Simulation summary

compound & case & method & remark & result \\
\hline
Hf2Si2O5N2 with an amorphous structure & one H2O molecule, guest stationary in the most stable position of one cell, its centre 2.21 Å from the nearest atom of the empty glass, nearest guest–host pair H–O at 1.48 Å & r2SCAN+rVV10 & a learned potential made the glass; for the intact gas, which may also react with the glass & overall charge on the molecule by Bader partitioning 0.00 e; bond length (maximum over the molecule's bonds) 1.007 Å; displacement of the most displaced atom of the amorphous host 0.48 Å; strain energy stored in the glass 0.54 eV \\
GeO2 with an amorphous structure & one N2 molecule, guest stationary in the most stable position of one cell, its centre 2.77 Å from the nearest atom of the empty glass, nearest guest–host pair N–O at 2.85 Å & r2SCAN+rVV10 & a learned potential made the glass & overall charge on the molecule by Bader partitioning 0.00 e; molecular bond distance d_mol 1.112 Å; displacement of the most displaced atom of the amorphous host 0.41 Å; strain energy stored in the glass 0.04 eV \\